optB88-vdW gives the (110) surface of Ti2NbC2N (space group I4mm) (13.0 Å film) a vacuum work function of 3.9 eV.
PBEsol gives a (100)-oriented surface of RhNiCu2 intermetallic (space group I-4m2) (film thickness 3.6 Å) a vacuum work function of 5.0 eV.
SCAN gives the (100) surface of RuAl2 (space group Fddd) (3.5 Å film) a vacuum work function of 3.8 eV.
HSE06 gives a (110)-oriented surface of Ni5As (nickel arsenide) (space group C2/m) (film thickness 4.1 Å) a vacuum work function of 4.9 eV.
HSE06 gives a (10-10)-oriented surface of Ca3AuSn3Ge2 (calcium gold tin germanide) (space group P-62m) (film thickness 19.6 Å) a vacuum work function of 3.1 eV.
HSE03 gives the (110) surface of La2AsTe (space group P4/mmm) (12.5 Å film) a vacuum work function of 2.8 eV.
r2SCAN+SOC predicts that a (11-20)-oriented surface of NiAuIn2 intermetallic (space group P-3m1) (film thickness 6.2 Å) has a vacuum work function of 4.3 eV.
HSE06 gives a (110)-oriented surface of Rh5Cu intermetallic (space group C2/m) (film thickness 6.8 Å) a vacuum work function of 4.4 eV.
PBEsol predicts that the (100) USbTe surface (space group P4/nmm) (film thickness 8.5 Å) has a vacuum work function of 4.1 eV.
r2SCAN gives a (100)-oriented surface of Ag2CuSnSe4 (silver copper tin selenide) (space group I-4) (film thickness 8.8 Å) a vacuum work function of 5.2 eV.
r2SCAN gives a (001)-oriented surface of FeAu4 intermetallic (space group I4/mmm) (film thickness 9.9 Å) a vacuum work function of 5.1 eV.
LDA gives a neutral missing lithium atom in a sheet of LiSnBr3 (lithium tin bromide) (20-atom host supercell) (remark: doubtful) a vacuum work function of 6.1 eV.